First-principles data

InAlO3 [R-3c]
functional: DFT (PBE)
mean atomic volume: 12.3 Å3/atom

BN [F-43m]
functional: DFT (PBEsol)
lattice parameter along the a axis: 3.608 Å
mass density: 3.511 g/cm³
mean nearest-neighbour (NN) spacing: 1.562 Å
average bond length from B to its 4 closest atoms: 1.562 Å
expt.: a = 3.615 Å (zinc blende, high-pressure form), density = 3.45 g/cm³ (zincblende, 298 K)